Formula; System; Theory; Remark; Energy of substitutional O above the most favourable O configuration there [eV]; Relative energy of interstitial O, referenced to the most stable O state there [eV]
O diffusion along the coincidence interface of Ru(0001) with β-Si3N4(0001); 25:3 coincidence cell, rotation angle 30°, Si3N4 strained by 2.6% and 2.6%; RPBE; "the same calculation in r2SCAN missed its lab check; an idealized interface"; 0.26; 0.00
O grain boundary diffusion along the Σ9 (114)[1-10] symmetric tilt boundary in fcc Ir; -; RPBE; the same calculation in r2SCAN missed its lab check; 0.00; 0.28